| compound | space group | case | functional | bulk modulus B0 [GPa] |
|---|---|---|---|---|
| Y6In2O | Fm-3m | - | PBEsol | 67 |
| FePt4Zn | P4/mmm | - | r2SCAN | 225 |
| Ba2IrAl | R3m | - | PBEsol | 20 |
| Pd4CuAu | C2/m | - | PET-OMAD-S (machine-learned potential) | 182 |
| TaNb2W4Cu | R-3m | - | r2SCAN | 241 |
| CaAt2 | P-3m1 | - | HSE06+D3 | 10 |
| Hf2ZrSiSe8 | P-42m | - | PBEsol | 93 |
| PtMoSe4 | C2/m | - | rev-vdW-DF2 | 48 |
| ScRh2Ga4 | R-3m | - | r2SCAN | 136 |
| V2CrFe | Fm-3m | - | PBEsol | 255 |
| Fe2Ga3 | P-3m1 | - | PBEsol | 123 |
| ScBr2I | C2/m | - | HSE06+D3 | 11 |
| NbWAu8 | P4/m | - | MACE-MPA-0 (machine-learned potential) | 162 |
| Na2TiF6 | P-31m | on the lattice of Ag2TiF6 | PBEsol | 24 |
| Ru8Sn | I4/mmm | - | PET-OMat-S (machine-learned potential) | 248 |
| Mg5SeTe4 | I-4 | - | PBEsol | 38 |